Within r2SCAN, La5Ta2O12 (space group C2/m) is found to have a shortest Ta–O bond length of 1.96 Å and a shortest La–O bond length of 2.42 Å.
Ti5C4O (space group R-3m) was studied in r2SCAN, where its shortest Ti–C bond length equals 2.07 Å and its shortest Ti–O bond length equals 2.23 Å.
Within r²SCAN+rVV10, ScHCl (space group R-3m) is found to have a shortest Sc–H bond length of 2.00 Å and a shortest Sc–Cl bond length of 2.57 Å.
Within r2SCAN, cubic lead scandium tantalate (space group #225) is found to have a shortest Ta–O bond length of 1.98 Å, a shortest Sc–O bond length of 2.08 Å and a shortest Pb–O bond length of 2.88 Å.
Within r²SCAN+rVV10, Cr$_{2}$O$_{8}$Pt (space group #12) is found to have a shortest Cr–O bond length of 1.56 Å and a shortest Pt–O bond length of 1.95 Å.
Within r2SCAN, Cl$_{8}$NSc$_{5}$ (space group #12) is found to have a shortest Sc–N bond length of 2.17 Å and a shortest Sc–Cl bond length of 2.53 Å.
Cr$_{3}$InS$_{5}$ (space group #12) was studied in r2SCAN, where its shortest Cr–S bond length equals 2.35 Å and its shortest In–S bond length equals 3.02 Å.
cobalt antimony sulfide (space group #198) was studied in r2SCAN, where its shortest Co–S bond length equals 2.34 Å and its shortest Sb–S bond length equals 2.51 Å.